First-principles data

a VNi$_{3}$ (001) (I4/mmm)/cadmium cyanamide (01$\bar{1}$2) (R$\bar{3}$m) stack was studied in r2SCAN+rVV10 with HSE06 band edges (remark: this method failed a lab check: a barrier's change between two metals on one substrate), where its n-type barrier height equals 1.24 eV and its p-type barrier height equals 2.36 eV.

BaB$_{2}$Se$_{6}$ (001) (Cmce) covered by silicon ditelluride (10$\bar{1}$0) (P$\bar{3}$m1) was studied in r2SCAN+rVV10, where its minimum interfacial distance equals 3.49 Å and its interface dipole barrier equals -0.197 eV.

the tin diselenide (0001) (P$\bar{3}$m1)/platinum(II) sulfide (101) (P4$_{2}$/mmc) interface was studied in r2SCAN+rVV10 with HSE06 band edges, where its barrier height for holes going from the film to the substrate equals -0.239 eV and its barrier height for electrons going from the substrate to the film equals -0.537 eV.

calcium fluoride (111) (Fm$\bar{3}$m) covered by ruthenium aluminide (110) (Pm$\bar{3}$m) was studied in r2SCAN+rVV10 (remark: this method failed a lab check: work of separation), where its ideal work of separation (W$_{sep}$) equals 0.471 J/m².